| Crystal | Space group | System | Functional | Result | experiment |
|---|---|---|---|---|---|
| Er(OH)Se | P3m1 | - | r2SCAN+rVV10 | crystal density 7.70 g cm⁻³ | - |
| Ba2CuCoN2 | P42/mnm | - | DFT-r2SCAN | ΔH_f -0.43 eV atom⁻¹ | - |
| spinel LiV2O4 | - | - | DFT-r2SCAN | incompressibility 151 GPa | - |
| HfCrAs | Pnma | - | DFT-r2SCAN | average volume per atom 16.3 Å^3/atom | - |
| GaCrMoTe4 | P4/nmm | - | r2SCAN+rVV10 | ΔH_f -0.06 eV atom⁻¹ | - |
| MgFe2O4 | Fd-3m | - | DFT-r2SCAN | ΔH_f -2.00 eV atom⁻¹ | formation enthalpy -1430 kJ/mol (magnesioferrite, cubic, 298 K) |
| CoWO4(CO2) | C2/m | - | r2SCAN+U+rVV10 | crystal density 4.82 g cm⁻³; signed distance to the hull of all other phases (positive above) 332 meV per atom; D(E_F) 0.05 per eV per atom | - |
| RaBaCuInS4 | P21/c | nonmagnetic calculation | DFT-r2SCAN | average volume per atom 26.3 Å^3/atom | - |
| BaCr2TiO6 | Cmcm | - | r2SCAN+U | ΔH_f -2.86 eV atom⁻¹ | - |
| B4N4Se3 | P2 | - | diffusion Monte Carlo on cohesion (with LDA's fixed nodes) | DMC cohesive energy 5.64 eV atom⁻¹ | - |
| Nb4Mn6BeZn(11-22) surface | P-3m1 | - | DFT-r2SCAN | workfunction 4.02 eV | - |
| Sc2Ge | I4/mmm | - | DFT-r2SCAN | crystal density 4.34 g cm⁻³; signed distance to the hull of all other phases (positive above) 60 meV per atom; cohesive energy per atom 4.74 eV atom⁻¹; D(E_F) 0.72 per eV per atom | - |
| CuW2O6 | Amm2 | - | DFT-r2SCAN | calculated band-gap energy 0.00 eV | - |
| Fe3C | R-3c | - | DFT-r2SCAN | ΔH_f 0.16 eV atom⁻¹ | Fe3C (Pnma): formation enthalpy 25.1 kJ/mol (298 K) |
| GeTaSe4 | Cmc21 | - | r2SCAN+rVV10 | highest magnetic moment on any atom 0.27 Bohr magnetons; saturation magnetisation μ_0M_s 0.00 T; energy advantage of parallel spin alignment over the best alternative arrangement -14 meV per magnetic atom | - |
| NbMoO4 | I41md | - | r2SCAN+U | stabilization energy of the best altermagnetic state over the best non-altermagnetic state -5.9 meV per magnetic atom | - |